We ran PET-OMat-S (machine-learned potential) on Hf$_{2}$PtS$_{2}$Te$_{2}$Se$_{2}$ [Cm] (remark: doubtful: it includes the strain energy of another functional's geometry) and found that its mixing enthalpy with respect to Cm Hf$_{2}$PtS$_{2}$Se$_{4}$ and Cm Hf$_{2}$PtS$_{2}$Te$_{4}$ is 36.71 meV atom⁻¹. When a $\mathrm{Ir_{Ru}}$ center (8-fold site) in Y$_{3}$NbRu$_{4}$ [P4/mmm] (1/16 substitution) is calculated with HSE06, the N(E) within ~0.4 eV of E$_{F}$ is 0.316 states/eV per atom. We ran PBEsol on Ti$_{4}$N$_{2}$AsSb [P-6m2] and found that its N(E) within ~0.4 eV of E$_{F}$ is 0.524 states/eV per atom. We ran HSEsol on a $\mathrm{v_{Al}}^{0}$ center in CeAl$_{2}$Ge$_{2}$ [P-3m1] (30-atom supercell) (remark: doubtful: the cells may be in different spin or electronic states, so their differences needn't come from the stated change) and found that its N(E) within ~0.4 eV of E$_{F}$ is 0.224 states/eV per atom, its spin polarization around the Fermi energy is 3.65 %, its net spin magnetization integrated over the cell is 6.268 Bohr magnetons and its maximum spin magnetic moment on a single atom is 0.982 Bohr magnetons. We ran PBEsol on the (010) surface of La6PAs5 [C2/m] (6.5 Å film) and found that its N(E) within ~0.2 eV of E$_{F}$ is 0.579 states/eV per atom. When a neutral As vacancy (site 3 of 6) in In7As6Sb [P1] (28-atom cell) is calculated with r²SCAN, the average nearest-neighbor outward relaxation at the defect site is -0.206 Å and the maximum host-atom displacement is 0.686 Å. We ran rMS-RPBEl on the (110) surface of ScFeAl2 [P4/mmm] (4.1 Å film) (remark: doubtful) and found that its spin polarization around the Fermi energy is -24.63 %. We ran rVV10 on a nanosheet of ScAgP$_{2}$Se$_{6}$ [P-31c] (thickness 1 layer) and found that its cleaving energy is 0.35 J m-2. We ran HSE06 on the (11-20) surface of Hf2InC [R3m] (4.9 Å film) and found that its calculated energy gap is 0.00 eV. Experiment gives bulk Hf2InC (211 MAX phase, P63/mmc) a band gap of 0 eV (a metal, no gap). When a $\mathrm{v_{O}}^{0}$ center (3-fold site) in MgPd$_{3}$O$_{6}$ [Cmmm] (40-atom supercell) is calculated with DSH, the calculated widest DOS gap near the Fermi level E$_{F}$ is 0.898 eV and the calculated HOMO-LUMO gap is 0.898 eV. We ran AM05 on Mn4Co5Ni [P4/mmm] (remark: doubtful: it includes the strain energy of another functional's geometry) and found that its enthalpy of formation is 0.13 eV per atom. We ran EAM (force field) on CoCu [R-3m] and found that its c$_{44}$ is 47.68 GPa and its Poisson's ratio from the Hill-averaged bulk and shear moduli is 0.330. We ran r2SCAN-L on Y$_{4}$CSeS$_{2}$ [P2/m] and found that its N(E) within ~0.4 eV of E$_{F}$ is 0.292 states/eV per atom. We ran optB88-vdW on a thin film exposing the (010) face of Ca$_{2}$PtP (about 9 Å thick, orientation given in the ordered crystal's axes, with strontium in place of the outermost calcium) and found that its N(E) within ~0.2 eV of E$_{F}$ is 0.495 states/eV per atom. We ran r²SCAN on a nanosheet of Hf$_{3}$Se$_{4}$Te$_{2}$ [C2/m] (thickness 1 layer) (remark: doubtful: it includes the strain energy of another functional's geometry) and found that its enthalpy of formation is -1.34 eV per atom. We ran r²SCAN on a $\mathrm{v_{Hf}}^{0}$ center (next to 6 N) in CrHfCN [P3m1] (48-atom supercell, referenced to the pure elements) (remark: doubtful) and found that its formation energy E$_{f}$ is 6.31 eV.